Ta2SiP [P4mm, #99]
functional: GGA-PBEsol
remark: doubtful: two programs disagree under PBEsol
resistivity from phonons at 300 K (along c): 52.62 μΩ cm

Al7AuBa2 [P-4m2, #115]
functional: r²SCAN
resistivity from phonons at 300 K (along c): 124.6 μΩ cm
electron-phonon coupling constant λ: 0.642
electrons' mean free path at 300 K: 4.129 nm

CuPtSr2As2 [P-6m2, #187]
functional: r²SCAN
resistivity from phonons at 300 K (along c): 1972 μΩ cm
electron-phonon coupling constant λ: 0.500

NbVC [P4/nmm]
functional: r²SCAN
remark: doubtful
resistivity from phonons at 300 K (along c): 17.92 μΩ cm

YScZnAg [P4mm]
functional: r²SCAN
resistivity from phonons at 300 K (along c): 77.76 μΩ cm

Cu4Ni2Y [I4/mmm, #139], on the lattice of YNi2Zn4
functional: GGA-PBEsol
resistivity from phonons at 300 K (along c): 30.81 μΩ cm
electron-phonon coupling constant λ: 0.224
electrons' mean free path at 300 K: 9.449 nm

ZnPt2Mg3Si2 [P3m1, #156]
functional: GGA-PBEsol
remark: doubtful
resistivity from phonons at 300 K (along c): 98.96 μΩ cm

PtIrMg4Si2 [P-6m2, #187]
functional: r²SCAN
remark: doubtful
resistivity from phonons at 300 K (along c): 347.7 μΩ cm